Simulation summary

PET-MAD-S 1.6 (machine-learned potential) gives the point defect H<sub>i</sub> (q = 0) in Ba<sub>3</sub>C (No. 162) (Ba-rich environment, 24 atoms per supercell) an E<sub>form</sub> of -0.88 eV.
PBE+D3(BJ) predicts that the point defect Va<sub>S</sub> (q = 0) (site 1 of 2) in TaS<sub>2</sub> (No. 166) (S-rich environment, 24 atoms per supercell) has an E<sub>form</sub> of 3.38 eV.
LDA gives the point defect Va<sub>Si</sub> (q = 0) (site 3 of 7) in GeSi<sub>7</sub> (No. 156) (Ge-rich environment, 32 atoms per supercell) (remark: doubtful: it includes the strain energy of another functional's geometry) an E<sub>form</sub> of 2.72 eV.
PBEsol gives the point defect Si<sub>Ge</sub> (q = 0) in wurtzite SiGe (No. 186) (Si-rich environment, 36 atoms per supercell) an E<sub>form</sub> of 0.02 eV.
AM05 gives the point defect Va<sub>In</sub> (q = 0) in a sheet of InTe (Te-rich environment, 36 atoms per supercell) (remark: doubtful: it includes the strain energy of another functional's geometry) an E<sub>form</sub> of 1.44 eV.
PBE predicts that a neutral B interstitial in AlB2-type YB2 (P6/mmm) (under -1% of biaxial strain in the (0001) plane, 36-atom cell, Y-rich) has an E<sub>form</sub> of 3.07 eV.
AM05 gives the point defect Si<sub>Hf</sub> (q = 0) in FeB-type HfSi (No. 62) (Si-rich environment, 32 atoms per supercell) (remark: doubtful: it includes the strain energy of another functional's geometry) an E<sub>form</sub> of 2.12 eV.
PBEsol gives the point defect Va<sub>Li</sub> (q = 0) (next to 4 Li and 4 Pb) in PbLi<sub>3</sub> (No. 225) (Pb-rich environment, 32 atoms per supercell) an E<sub>form</sub> of 0.73 eV.
PBEsol gives a neutral Si vacancy in GeSiO4 (C2221) (24-atom cell, from the pure elements) an E<sub>form</sub> of 14.87 eV.
PBE+D3(BJ) predicts that the point defect Va<sub>O</sub> (q = 0) in orthorhombic HgO (Hg-rich environment, 32 atoms per supercell) has an E<sub>form</sub> of 0.49 eV.
PET-MAD-S 1.6 (machine-learned potential) gives the point defect Li<sub>Cd</sub> (q = 0) in CdLi<sub>3</sub> (No. 225) (Li-rich environment, 32 atoms per supercell) an E<sub>form</sub> of -0.04 eV.
MACE-MPA-0 (machine-learned potential) gives the point defect Va<sub>Ta</sub> (q = 0) in NbTaLi<sub>2</sub>O<sub>6</sub> (No. 146) (40-atom simulation cell, with respect to the elemental phases) an E<sub>form</sub> of 14.60 eV.
MACE-MPA-0+D3(BJ) (machine-learned potential) predicts that a neutral In vacancy (site 1 of 3) in InAlN2 (P3m1) (36-atom cell, from the pure elements) has an E<sub>form</sub> of 5.50 eV.
MACE-MPA-0 (machine-learned potential) predicts that a neutral Al-on-In antisite in ScInAlN3 (P3m1) (24-atom cell, from the pure elements) has an E<sub>form</sub> of -2.47 eV.
PET-MAD-S 1.6+D3(BJ) (machine-learned potential) predicts that a neutral Se-on-Te antisite (site 3 of 3) in Mo4S4SeTe3 (Pm) (24-atom cell, from the pure elements) has an E<sub>form</sub> of -0.68 eV.
PET-OMAD-S (machine-learned potential) gives the point defect C<sub>i</sub> (q = 0) in Al<sub>9</sub>CuAgIr (No. 99) (24-atom simulation cell, with respect to the elemental phases) an E<sub>form</sub> of 0.88 eV.
r²SCAN predicts that the point defect Va<sub>Nb</sub> (q = 0) in MoNbC<sub>2</sub> (No. 164) (36-atom simulation cell, with respect to the elemental phases) has an E<sub>form</sub> of 4.54 eV.
MACE-MPA-0+D3(BJ) (machine-learned potential) gives the point defect Zr<sub>i</sub> (q = 0) in SnTiZr<sub>2</sub>N<sub>4</sub>Cl<sub>4</sub> (No. 42) (36-atom simulation cell, with respect to the elemental phases) an E<sub>form</sub> of -1.26 eV.
revTPSS gives the point defect Va<sub>S</sub> (q = 0) in HP3-SiS<sub>2</sub> (Si-rich environment, 24 atoms per supercell) (remark: doubtful: it includes the strain energy of another functional's geometry) an E<sub>form</sub> of 1.35 eV.
PET-OMat-S (machine-learned potential) gives a neutral Te vacancy in rock-salt SnTe (Fm-3m) (32-atom cell, Te-rich) an E<sub>form</sub> of 1.78 eV.
PBE gives the point defect Va<sub>Cd</sub> (q = 0) (site 2 of 5) in HgCd<sub>5</sub>S<sub>3</sub>Te<sub>3</sub> (No. 6) (24-atom simulation cell, with respect to the elemental phases) an E<sub>form</sub> of 2.18 eV.
SevenNet-l3i5 (machine-learned potential) gives a neutral Se vacancy in pyrite-type CdSe2 (Pa-3) (24-atom cell, Se-rich) an E<sub>form</sub> of 0.62 eV.
PBE gives the point defect B<sub>i</sub> (q = 0) in NbC (No. 139) ((001) biaxial strain ε = +1.6%, 32-atom cell, C-rich limit) (remark: doubtful: it includes the strain energy of another functional's geometry) an E<sub>form</sub> of 2.92 eV.
PBEsol predicts that a neutral S vacancy (site 3 of 5) in Mg3Cd3S5Se (P3m1) (36-atom cell, from the pure elements) (remark: doubtful) has an E<sub>form</sub> of 2.81 eV.